DFT results

crystal & space group & case & theory & remark & result & experiment \\
\hline
CuFe$_{2}$Pd$_{6}$(010) surface & Fmmm & 10.9 Å thick layer & hybrid DFT (HSE06) & - & electron work function 4.66 eV & - \\
SnO & Pca21 & sheet, 2 layers & r²SCAN+SOC & - & ionization potential 5.34 eV & SnO (P4/nmm): ionisation energy = 4.65 eV (film, p-type, measured in air, photoelectron spectroscopy in air) \\
Sr4MoVO8 & Cmmm & neutral Sr vacancy (site 2 of 2), 28-atom cell & DFT (PBEsol) & - & DOS within ~0.4 eV of E$_{F}$ 0.331 states/eV per atom; max. atomic spin moment m$_{s}$ 0.559 μB & - \\
Ge$_{2}$TiV$_{2}$ & P4/mbm & - & DFT (r2SCAN) & - & a 6.619 angstrom; lattice parameter c 3.317 angstrom; density ρ 6.741 g/cm3; mean nearest-neighbour distance 2.510 angstrom; average distance between Ti and its 4 nearest neighbours 2.582 angstrom & - \\
Ag$_{6}$Ca$_{5}$Sr & P2/m & - & OFR2 & - & DOS within ~0.4 eV of E$_{F}$ 0.681 states/eV per atom & - \\
Zr5TiGa2C2 & Amm2 & - & SevenNet-l3i5 (machine-learned potential) & - & volume 17.5 Å³/atom & - \\
calcium metavanadate & C2/m & - & DFT (r2SCAN) & - & volume 14.2 Å³/atom & - \\
As$_{2}$SSe$_{3}$Sn$_{6}$ & P-1 & neutral arsenic vacancy (V$_\text{As}$), 36-atom supercell & WC & - & DOS within ~0.4 eV of E$_{F}$ 0.321 states/eV per atom & - \\
YMnGe & P4/nmm & (101) surface, 10.3 Å film & hybrid DFT (HSE06) & - & calculated VBM–CBM gap 0.00 eV & - \\
CoNiCuAl & F-43m & (110) surface, 6.0 Å film & MACE-MPA-0 (machine-learned potential) & - & surface energy γ 1.89 J/m^2 & - \\
Mg$_{2}$Rh$_{2}$Sr & I4/mmm & neutral rhodium vacancy (V$_\text{Rh}$), 25-atom supercell & DFT (r2SCAN) & - & DOS within ~0.4 eV of E$_{F}$ 0.417 states/eV per atom & - \\
Ca$_{2}$NPdRh & P4/mmm & - & DFT (r2SCAN) & - & a 4.970 angstrom; lattice parameter c 3.742 angstrom & - \\
InPS3Se & P1 & Tl substituting for In, 25% Tl & hybrid DFT (HSE06) & - & a 5.828 angstrom; lattice parameter b 5.942 angstrom; lattice parameter c 6.155 angstrom; ⟨d⟩ from the doped site to its 4 NNs 2.593 angstrom; atomic volume change ΔΩ/Ω$_{0}$ 0.691 % & - \\
BiSb$_{3}$Se$_{4}$Te$_{2}$ & - & free-standing 2D crystal & PBEsol+D3(BJ) & - & ionization potential 5.64 eV & - \\
CdCo$_{2}$Li$_{4}$MgN$_{4}$ & Pm & - & DFT (r2SCAN) & not the ground state & magnetization M 0.50 μB per atom & - \\
MgSn2Sb2 & Cmc21 & (100) surface, 4.7 Å film & DFT-LDA & - & ionization potential 4.38 eV & - \\